Relaxed structures from a DFT study of these cases:
- an O vacancy with added S near the interface of amorphous HfO2 on amorphous Al2O3
- an O vacancy near the interface of amorphous HfO2 on amorphous Al2O3

They can include metastable forms and reference structures, such as a clean host or a free molecule. Learned potentials proposed many of the starting structures, and made any amorphous part.

A periodic cell (Al52Hf40O157S, charge +1, net moment 1 μB), relaxed in r2SCAN:
250
Lattice="11 0 0 0 11 0 0 0 23.3476" pbc="T T T"
Al 7.773 5.762 0
O 0.758 4.549 0.143
Hf 0.037 6.58 0.257
Hf 1.184 9.557 0.361
O 2.419 0.205 0.494
Hf 4.7 2.298 0.468
O 9.672 3.109 0.54
O 3.836 5.455 0.535
O 6.991 7.241 0.643
Hf 8.164 1.861 0.815
Hf 4.486 10.03 1.014
O 9.87 8.118 1.149
Hf 7.993 8.936 1.099
O 1.438 7.698 1.43
O 4.373 7.825 1.395
O 8.518 10.969 1.41
O 7.516 4.999 1.61
O 0.981 1.962 1.654
Hf 5.441 5.813 1.865
O 6.244 9.804 1.89
O 4.403 1.092 2.002
O 5.095 3.739 1.974
Hf 0.089 3.778 2.148
O 10.258 5.665 2.058
O 0.692 10.001 2.292
O 7.071 1.776 2.618
O 3.284 9.904 2.626
Hf 2.317 0.746 2.725
O 1.709 4.396 3.01
Hf 10.791 8.225 3.015
Hf 2.961 7.953 3.165
O 8.446 9.068 3.152
Hf 8.496 5.292 3.371
O 4.005 6.265 3.39
Hf 7.367 10.892 3.383
O 9.572 3.486 3.52
O 6.646 6.506 3.489
Hf 5.312 2.618 3.694
O 1.283 7.086 3.913
O 3.478 1.821 4.094
O 9.514 7.006 4.137
O 7.106 3.968 4.319
O 9.004 0.518 4.415
O 1.281 0.836 4.42
O 4.527 4.23 4.592
Hf 2.622 5.112 4.575
Hf 7.598 7.987 4.737
O 6.45 9.767 4.824
O 10.892 9.075 4.897
Hf 8.442 2.463 4.994
O 3.36 8.482 5.009
O 6.501 1.541 5.127
Hf 10.789 0.018 5.397
Hf 5.832 5.594 5.444
O 1.927 3.493 5.558
O 7.907 6.011 5.566
O 5.909 7.575 5.914
O 4.231 0.202 6.045
Hf 2.657 1.543 6.041
Hf 10.784 7.172 6.005
O 10.339 1.978 6.069
O 10.286 5.103 6.07
Hf 4.745 9.255 6.132
O 1.551 6.023 6.212
O 8.674 8.617 6.248
O 4.042 5.731 6.641
O 4.322 2.718 6.727
O 8.303 3.186 6.837
O 1.452 10.938 6.77
Hf 0.873 4.163 7.119
Hf 5.679 1.252 7.22
O 6.437 4.907 7.254
Hf 8.562 5.135 7.292
O 7.794 0.854 7.44
O 1.088 8.179 7.359
O 9.962 10.617 7.38
Hf 7.968 9.867 7.561
O 5.945 10.167 7.74
O 1.665 2.371 7.807
Hf 2.695 6.945 7.802
O 9.781 6.923 7.797
Hf 9.551 1.753 7.957
Hf 4.727 4.21 8.045
O 3.836 8.671 7.979
Hf 0.704 9.936 8.324
O 10.223 3.822 8.391
O 2.164 5.034 8.451
O 3.89 0.819 8.563
O 5.98 2.608 8.78
O 0.068 0.818 9.345
O 8.356 5.564 9.319
O 8.447 9.293 9.369
O 4.595 5.736 9.509
Hf 4.322 10.138 9.538
Hf 2.188 1.669 9.65
O 3.696 3.228 9.573
O 2.113 10.384 9.731
Hf 9.428 7.348 9.791
O 8.958 2.1 9.861
O 2.518 7.077 9.947
O 0.096 8.58 9.907
O 5.809 8.642 10.069
Hf 9.466 4.052 10.284
O 5.887 0.186 10.446
O 1.358 3.6 10.533
Hf 2.867 4.904 10.49
Hf 5.344 2.281 10.743
Hf 4.519 7.35 10.797
O 10.36 5.894 10.935
Hf 7.268 9.749 11.052
Hf 10.166 0.969 11.245
O 3.599 1.262 11.202
S 7.199 4.206 11.212
O 3.557 9.087 11.278
O 8.295 7.829 11.419
Hf 1.444 9.014 11.387
O 1.164 1.421 11.704
O 8.273 0.356 11.764
O 4.39 3.924 11.826
O 10.164 2.986 11.907
O 10.899 10.149 12.071
Al 0.906 3.225 12.198
O 3.34 6.128 12.208
O 5.843 6.687 12.236
O 6.355 2.035 12.637
Al 2.685 1.188 12.742
Al 10.635 6.157 12.651
Al 5.047 5.203 12.847
O 0.915 7.469 12.763
Al 7.394 7.326 12.896
O 6.904 9.149 12.978
O 0.758 4.845 13.058
Al 8.016 1.394 13.262
O 2.037 10.436 13.266
O 2.172 2.872 13.428
O 8.921 6.077 13.374
O 9.838 0.921 13.568
Al 2.392 6.764 13.595
O 4.153 0.655 13.702
Al 0.255 10.743 13.855
O 6.421 4.539 13.964
Al 5.553 1.573 14.149
O 3.376 8.175 14.094
O 8.584 2.902 14.173
Al 8.16 4.598 14.155
Al 3.511 10.021 14.306
O 6.978 0.519 14.523
O 4.417 5.72 14.51
Al 6.783 9.751 14.635
Al 1.514 4.11 14.684
O 6.731 7.298 14.724
Al 10.174 2.187 14.886
O 0.793 1.204 14.967
Al 4.827 7.516 14.993
O 1.929 5.88 15.093
O 5.124 9.465 15.229
O 10.698 9.684 15.173
O 10.794 3.877 15.319
Al 5.358 4.488 15.366
O 5.189 2.694 15.539
O 8.121 9.224 15.674
O 3.052 10.83 15.837
O 8.347 5.214 15.858
Al 8.119 7.382 15.931
O 2.365 3.233 16.021
Al 2.15 1.37 16.062
O 9.91 7.116 16.137
O 9.525 1.277 16.259
Al 10.206 5.226 16.446
Al 9.24 10.465 16.366
Al 10.995 8.503 16.471
O 4.24 7.264 16.652
Al 2.258 6.303 16.834
O 5.818 4.911 17.012
O 1.57 7.973 17.149
Al 4.258 10.307 17.083
Al 5.493 2.316 17.31
Al 7.608 4.722 17.44
O 0.67 5.58 17.381
O 7.209 2.88 17.467
O 7.307 7.14 17.507
O 7.987 0.034 17.645
O 5.336 0.632 17.579
Al 8.507 1.704 17.6
O 10.308 9.741 17.614
O 2.479 1.565 17.77
Al 2.5 3.402 17.815
Al 5.546 7.566 17.802
O 3.14 5.182 17.934
O 9.527 4.426 17.954
O 5.44 9.273 17.984
O 2.892 10.093 18.263
O 4.361 3.157 18.467
Al 4.832 4.968 18.541
Al 6.714 10.348 18.632
Al 2.04 8.678 18.716
O 1.105 3.575 18.944
Al 0.118 5.097 19.059
O 9.171 2.071 19.163
O 7.597 5.179 19.174
O 5.258 6.588 19.2
Al 10.627 10.405 19.238
Al 2.62 0.543 19.299
Al 7.976 7.05 19.297
O 0.79 0.668 19.548
O 9.699 6.939 19.506
O 7.555 8.931 19.451
Al 8.79 3.86 19.63
O 0.612 9.021 19.69
O 2.995 7.954 19.987
O 6.661 0.458 20.115
O 1.061 6.279 20.058
Al 0.905 2.344 20.2
O 2.666 2.037 20.323
O 5.29 4.452 20.313
O 9.399 10.77 20.415
Al 8.243 1.278 20.534
Al 3.901 3.236 20.471
Al 10.95 7.605 20.5
O 10.239 4.253 20.569
O 3.721 10.697 20.585
O 7.772 3.03 20.829
Al 2.647 6.358 20.845
Al 5.748 6.117 20.978
O 7.246 7.071 21.009
O 2.924 4.586 21.176
Al 7.208 8.816 21.174
Al 3.936 8.944 21.157
Al 5.255 0.34 21.285
O 5.015 2.267 21.468
O 5.613 9.42 21.533
Al 6.358 3.503 21.658
O 4.348 6.995 21.708
O 0.447 2.446 21.924
O 0.061 8.136 22.205
Al 9.505 10.646 22.173
O 8.484 1.065 22.308
Al 10.366 3.901 22.379
O 6.431 5.122 22.386
O 8.329 9.337 22.446
O 1.993 6.451 22.557
O 9.432 5.565 22.742
O 3.124 8.954 22.842
O 0.068 10.976 22.873
Al 2.519 4.602 22.964
O 5.2 0.404 23.064
Al 1.344 1.588 23.263
O 2.833 2.837 23.259
O 6.619 2.754 23.306
Al 3.487 7.157 23.326

A periodic cell (Al52Hf40O157S, charge +3, net moment 1 μB), relaxed in r2SCAN:
250
Lattice="11 0 0 0 11 0 0 0 23.3476" pbc="T T T"
Al 3.449 7.161 -0.002
O 0.761 4.546 0.139
Hf 0.052 6.584 0.236
Hf 1.202 9.545 0.382
O 2.441 0.2 0.517
Hf 4.711 2.314 0.456
O 9.685 3.106 0.541
O 3.816 5.467 0.567
O 7.01 7.265 0.651
Hf 8.187 1.846 0.832
Hf 4.527 10.03 1.003
O 9.92 8.132 1.208
Hf 8.037 8.941 1.162
O 1.52 7.671 1.385
O 4.414 7.816 1.387
O 8.506 10.952 1.488
O 7.553 5.02 1.568
O 0.979 1.935 1.656
Hf 5.485 5.829 1.814
O 4.447 1.124 2.009
O 5.135 3.755 1.963
O 6.236 9.799 2.007
Hf 0.123 3.768 2.11
O 10.311 5.693 2.08
O 0.762 9.925 2.352
O 3.352 9.914 2.624
Hf 2.334 0.723 2.712
O 7.156 1.784 2.695
O 1.768 4.355 2.954
Hf 3.069 7.955 3.146
Hf 10.907 8.102 3.052
O 8.399 9.037 3.229
Hf 8.511 5.279 3.315
O 9.597 3.488 3.497
O 4.143 6.278 3.466
O 6.723 6.516 3.478
Hf 7.355 10.877 3.457
Hf 5.31 2.604 3.656
O 1.446 6.98 3.821
O 3.484 1.778 4.091
O 9.55 6.95 4.186
O 7.099 3.974 4.287
O 9.042 0.509 4.389
O 1.278 0.817 4.413
Hf 2.596 5.137 4.523
O 4.488 4.174 4.59
Hf 7.646 7.938 4.793
Hf 8.448 2.45 4.91
O 10.925 8.982 4.923
O 3.361 8.533 5.003
O 6.493 1.513 5.116
Hf 5.768 5.587 5.344
O 6.797 9.825 5.258
Hf 10.792 10.955 5.344
O 1.906 3.477 5.498
O 7.862 5.969 5.624
O 5.874 7.581 5.83
O 4.245 0.171 6.03
Hf 2.643 1.508 5.987
O 10.319 1.954 6.071
O 10.16 5.064 6.136
Hf 10.532 7.114 6.143
O 1.419 6.011 6.19
Hf 4.712 9.219 6.211
O 8.797 8.381 6.389
O 3.962 5.774 6.565
O 4.267 2.678 6.711
O 8.226 3.089 6.805
O 1.454 10.877 6.757
Hf 0.834 4.115 7.024
Hf 5.648 1.247 7.211
O 6.291 4.867 7.203
Hf 8.38 4.992 7.298
O 9.907 10.59 7.303
Hf 7.874 9.849 7.407
O 7.728 0.826 7.548
O 0.857 8.082 7.478
Hf 2.587 6.915 7.734
O 1.621 2.327 7.771
O 5.865 10.155 7.826
Hf 9.507 1.71 7.94
Hf 4.552 4.206 7.989
O 3.744 8.631 7.965
O 9.514 6.626 8.088
O 10.234 3.761 8.33
Hf 0.655 9.945 8.291
O 2.246 4.945 8.352
O 3.851 0.793 8.535
O 5.869 2.638 8.801
O 0.001 0.759 9.33
O 8.377 9.321 9.282
O 8.028 4.976 9.522
O 4.609 5.658 9.527
Hf 4.317 10.125 9.538
Hf 2.179 1.565 9.559
O 3.542 3.179 9.607
O 2.094 10.369 9.705
Hf 9.474 7.573 9.849
O 9.008 2.204 9.889
O 2.501 6.974 9.881
O 5.79 8.62 10.044
O 0.086 8.675 9.987
Hf 9.905 4.051 10.278
O 5.861 0.184 10.441
O 1.065 3.878 10.54
Hf 2.823 4.915 10.463
Hf 5.26 2.259 10.737
Hf 4.52 7.309 10.747
S 7.363 4.297 10.829
O 10.231 5.999 10.948
Hf 7.233 9.78 11.02
O 3.598 1.171 11.163
O 3.543 9.041 11.245
Hf 10.158 0.98 11.263
O 8.266 7.875 11.414
Hf 1.469 9.097 11.464
O 1.211 1.522 11.597
O 8.273 0.366 11.735
O 4.455 3.938 11.778
O 10.165 2.951 11.98
O 5.902 6.609 12.13
O 10.912 10.216 12.108
Al 0.899 3.266 12.23
O 3.341 6.122 12.199
O 6.385 2.117 12.557
Al 2.692 1.225 12.714
Al 10.604 6.21 12.672
O 0.918 7.501 12.746
Al 5.006 5.231 12.844
Al 7.366 7.352 12.902
O 6.847 9.166 12.945
O 0.712 4.886 13.076
Al 8.022 1.431 13.238
O 2.052 10.475 13.23
O 2.201 2.931 13.388
O 8.889 6.105 13.356
O 9.819 0.934 13.579
Al 2.398 6.793 13.594
O 4.158 0.717 13.678
O 6.447 4.573 13.867
Al 0.247 10.781 13.896
Al 5.567 1.645 14.094
O 3.386 8.209 14.068
O 8.576 2.931 14.167
Al 8.175 4.63 14.177
Al 3.536 10.065 14.299
O 6.963 0.563 14.458
O 4.447 5.761 14.5
Al 6.78 9.798 14.605
Al 1.509 4.145 14.707
O 6.726 7.319 14.707
O 0.804 1.25 14.935
Al 10.157 2.214 14.897
Al 4.829 7.564 15.007
O 1.949 5.906 15.086
O 5.129 9.5 15.21
O 10.72 9.7 15.186
O 10.786 3.899 15.32
Al 5.423 4.54 15.337
O 5.227 2.756 15.489
O 8.121 9.259 15.635
O 3.049 10.854 15.819
O 8.341 5.239 15.861
Al 8.115 7.421 15.936
O 2.368 3.248 16.011
Al 2.152 1.391 16.065
O 9.909 7.137 16.125
O 9.524 1.286 16.263
Al 9.239 10.474 16.38
Al 10.207 5.251 16.457
Al 0.005 8.514 16.488
O 4.254 7.3 16.658
Al 2.269 6.324 16.841
O 5.843 4.94 16.999
Al 4.266 10.345 17.083
O 1.581 7.989 17.153
Al 5.5 2.351 17.274
O 0.68 5.595 17.372
O 5.332 0.675 17.532
O 7.219 2.895 17.45
Al 7.625 4.726 17.45
O 7.316 7.182 17.514
Al 8.5 1.706 17.611
O 10.306 9.747 17.623
O 7.99 0.03 17.656
O 2.487 1.583 17.767
Al 2.521 3.42 17.812
Al 5.556 7.6 17.82
O 3.158 5.205 17.929
O 9.535 4.437 17.952
O 5.455 9.311 17.986
O 2.904 10.112 18.258
O 4.377 3.181 18.45
Al 4.853 4.987 18.534
Al 2.061 8.693 18.72
Al 6.744 10.336 18.671
O 1.128 3.59 18.941
Al 0.138 5.105 19.058
O 9.158 2.08 19.173
O 7.61 5.186 19.179
O 5.282 6.604 19.212
Al 10.646 10.417 19.244
Al 2.638 0.555 19.299
Al 7.977 7.052 19.321
O 0.807 0.683 19.549
O 9.701 6.956 19.517
O 7.541 8.916 19.508
Al 8.806 3.868 19.642
O 0.633 9.035 19.694
O 1.076 6.297 20.042
O 3.018 7.963 19.985
O 6.676 0.469 20.13
Al 0.932 2.358 20.199
O 2.693 2.046 20.32
O 5.322 4.454 20.309
O 9.415 10.772 20.424
Al 3.93 3.245 20.466
Al 10.964 7.619 20.496
Al 8.263 1.283 20.562
O 10.264 4.263 20.564
O 3.745 10.698 20.591
Al 2.66 6.361 20.834
O 7.822 3.049 20.885
Al 5.737 6.118 20.996
O 7.263 7.042 21.065
O 2.95 4.59 21.173
Al 7.217 8.793 21.237
Al 3.949 8.944 21.17
Al 5.273 0.343 21.296
O 5.034 2.279 21.486
O 5.624 9.418 21.587
Al 6.381 3.507 21.679
O 4.341 7 21.726
O 0.456 2.441 21.921
O 0.062 8.15 22.211
Al 9.534 10.622 22.176
O 8.5 1.034 22.34
Al 10.371 3.894 22.368
O 6.387 5.122 22.432
O 1.984 6.439 22.534
O 8.354 9.324 22.494
O 9.448 5.572 22.736
O 3.128 8.958 22.855
O 0.083 10.975 22.905
Al 2.526 4.599 22.957
O 5.236 0.417 23.08
Al 1.347 1.573 23.259
O 6.648 2.745 23.332
O 2.833 2.834 23.264
Al 7.78 5.806 23.293

A periodic cell (Al52Hf40O157S, charge +4), relaxed in r2SCAN:
250
Lattice="11 0 0 0 11 0 0 0 23.3476" pbc="T T T"
Al 3.323 7.146 0.042
O 0.763 4.5 0.145
Hf 0.087 6.545 0.204
Hf 1.192 9.469 0.376
Hf 4.698 2.296 0.452
O 9.685 3.101 0.539
O 2.442 0.14 0.578
O 3.78 5.434 0.552
O 7.13 7.255 0.657
Hf 8.19 1.849 0.824
Hf 4.556 9.979 0.966
Hf 8.142 8.918 1.101
O 1.748 7.571 1.246
O 10.124 8.218 1.162
O 4.451 7.79 1.347
O 8.592 10.963 1.477
O 7.567 4.976 1.554
O 0.964 1.88 1.679
Hf 5.463 5.798 1.746
O 6.343 9.773 1.82
O 4.485 1.125 2.026
O 5.132 3.744 1.963
Hf 0.12 3.725 2.088
O 10.319 5.716 2.078
O 0.951 9.757 2.424
Hf 2.351 0.637 2.718
O 7.18 1.772 2.714
O 3.532 9.896 2.708
O 1.784 4.304 2.892
Hf 3.061 7.946 3.089
Hf 10.871 8.026 3.106
O 8.492 8.98 3.173
Hf 8.507 5.247 3.292
Hf 7.398 10.83 3.323
O 4.135 6.257 3.414
O 9.607 3.47 3.51
O 6.723 6.484 3.459
Hf 5.281 2.567 3.638
O 1.438 6.92 3.706
O 3.441 1.761 4.077
O 9.531 6.903 4.234
O 7.119 3.97 4.291
O 8.993 0.443 4.448
O 1.25 0.729 4.413
Hf 2.579 5.116 4.437
O 4.474 4.151 4.563
Hf 7.582 7.939 4.732
O 6.502 9.744 4.843
Hf 8.431 2.416 4.913
O 10.92 8.918 4.971
O 3.268 8.349 5.058
O 6.464 1.562 5.169
Hf 5.777 5.564 5.287
Hf 10.759 10.902 5.377
O 1.874 3.47 5.471
O 7.846 6 5.67
O 5.861 7.546 5.845
O 4.178 0.163 6.009
Hf 2.581 1.485 5.956
Hf 4.702 9.228 6.029
O 10.333 1.898 6.085
O 1.399 6.021 6.097
Hf 10.444 7.131 6.212
O 10.145 5.103 6.263
O 8.691 8.481 6.333
O 3.994 5.743 6.531
O 4.237 2.633 6.648
O 8.283 3.087 6.814
O 1.44 10.856 6.787
Hf 0.857 4.131 7.015
Hf 5.67 1.198 7.13
O 6.258 4.773 7.132
Hf 8.313 4.994 7.322
O 9.933 10.541 7.376
O 7.759 0.776 7.5
Hf 2.656 6.935 7.516
O 0.823 8.034 7.528
Hf 7.917 9.807 7.589
O 5.886 10.106 7.707
O 1.656 2.341 7.784
O 3.693 8.715 7.845
Hf 9.522 1.695 7.946
Hf 4.517 4.098 7.866
O 9.371 6.721 8.146
O 2.297 4.952 8.285
Hf 0.687 9.918 8.325
O 10.297 3.737 8.369
O 3.846 0.778 8.555
O 5.863 2.537 8.681
O 0.015 0.771 9.355
O 8.474 9.425 9.438
Hf 4.295 10.048 9.406
O 7.929 4.88 9.538
Hf 2.193 1.552 9.571
O 3.627 3.227 9.575
O 3.157 6.734 9.598
O 5.421 5.48 9.737
O 2.107 10.393 9.751
O 8.952 2.216 9.888
Hf 9.489 7.597 9.937
O 5.838 8.624 10.004
O 0.187 8.603 10.06
Hf 9.808 4.065 10.226
O 5.812 0.153 10.418
S 6.599 4.646 10.503
Hf 2.879 4.866 10.465
O 1.103 4 10.581
Hf 5.329 2.219 10.687
Hf 4.621 7.371 10.86
O 10.169 5.988 10.984
Hf 7.213 9.826 11.102
O 3.567 1.337 11.198
O 3.524 9.003 11.201
Hf 10.128 1.037 11.266
O 8.239 7.904 11.47
O 1.159 1.59 11.622
Hf 1.446 9.197 11.578
O 8.243 0.415 11.766
O 4.502 4.001 11.766
O 10.111 3.048 11.933
O 10.857 10.268 12.129
Al 0.857 3.35 12.242
O 3.281 6.134 12.17
O 5.841 6.728 12.334
O 6.361 2.125 12.557
Al 2.67 1.322 12.739
Al 10.563 6.232 12.707
O 0.894 7.533 12.749
Al 5.017 5.247 12.911
Al 7.374 7.395 12.992
O 6.841 9.216 13.008
O 0.651 4.924 13.132
O 2.026 10.531 13.235
Al 7.996 1.48 13.268
O 2.183 3.012 13.387
O 8.845 6.126 13.381
O 9.815 1.016 13.572
Al 2.383 6.809 13.598
O 4.128 0.755 13.688
O 6.413 4.582 13.934
Al 0.215 10.85 13.923
O 3.377 8.241 14.046
Al 5.54 1.682 14.104
O 8.559 2.976 14.182
Al 8.137 4.663 14.231
Al 3.519 10.105 14.313
O 6.942 0.611 14.492
O 4.401 5.776 14.529
Al 1.484 4.183 14.738
Al 6.762 9.851 14.668
O 6.718 7.35 14.774
O 0.796 1.296 14.945
Al 10.139 2.261 14.926
Al 4.814 7.59 15.02
O 1.931 5.941 15.095
O 5.101 9.534 15.232
O 10.704 9.735 15.183
O 10.768 3.924 15.352
Al 5.37 4.558 15.39
O 5.184 2.773 15.514
O 8.11 9.29 15.668
O 3.024 10.872 15.826
O 8.336 5.269 15.898
O 2.358 3.272 16.02
Al 8.106 7.454 15.991
Al 2.146 1.415 16.081
O 9.902 7.167 16.137
O 9.505 1.307 16.268
Al 9.232 10.499 16.406
Al 10.196 5.281 16.481
Al 0.005 8.541 16.486
O 4.237 7.323 16.669
Al 2.269 6.342 16.854
O 5.834 4.967 17.029
O 1.574 8.004 17.147
Al 4.263 10.349 17.081
Al 5.489 2.354 17.289
O 7.204 2.911 17.443
O 0.687 5.596 17.37
O 5.328 0.679 17.534
Al 7.617 4.737 17.474
Al 8.482 1.725 17.622
O 7.306 7.194 17.553
O 10.31 9.765 17.624
O 7.987 0.045 17.678
O 2.514 1.599 17.772
Al 2.528 3.434 17.82
Al 5.54 7.606 17.843
O 3.167 5.214 17.932
O 9.541 4.455 17.973
O 5.459 9.319 17.988
O 2.902 10.114 18.247
O 4.385 3.192 18.478
Al 4.858 4.999 18.567
Al 2.064 8.696 18.718
Al 6.744 10.338 18.688
O 1.14 3.578 18.944
Al 0.152 5.085 19.05
O 9.131 2.109 19.18
O 7.608 5.189 19.199
O 5.273 6.614 19.241
Al 10.657 10.426 19.241
Al 2.652 0.548 19.296
Al 7.965 7.053 19.348
O 0.819 0.687 19.534
O 9.686 6.971 19.536
O 7.53 8.921 19.532
Al 8.812 3.888 19.664
O 0.637 9.042 19.691
O 1.09 6.301 19.989
O 3.027 7.956 19.969
O 6.677 0.473 20.143
Al 0.954 2.347 20.206
O 2.71 2.023 20.331
O 5.343 4.46 20.337
Al 3.951 3.223 20.448
O 9.428 10.806 20.411
Al 10.98 7.611 20.473
Al 8.258 1.301 20.569
O 10.29 4.26 20.567
O 3.762 10.674 20.575
Al 2.669 6.341 20.8
O 7.848 3.078 20.935
Al 5.711 6.128 21.038
O 2.957 4.558 21.136
O 7.25 7.034 21.093
Al 3.952 8.917 21.176
Al 5.267 0.339 21.294
Al 7.216 8.79 21.256
O 5.049 2.274 21.48
O 5.625 9.405 21.634
Al 6.377 3.517 21.695
O 4.301 6.99 21.748
O 0.453 2.407 21.925
O 0.11 8.119 22.189
Al 9.566 10.648 22.153
O 8.505 1.033 22.344
Al 10.382 3.865 22.356
O 6.357 5.129 22.491
O 1.947 6.354 22.465
O 8.415 9.32 22.457
O 9.473 5.554 22.728
O 3.104 8.957 22.833
Al 2.518 4.553 22.918
O 0.111 10.956 22.914
O 5.192 0.417 23.07
Al 1.341 1.518 23.273
O 6.637 2.731 23.34
O 2.816 2.786 23.254
Al 7.809 5.775 23.288
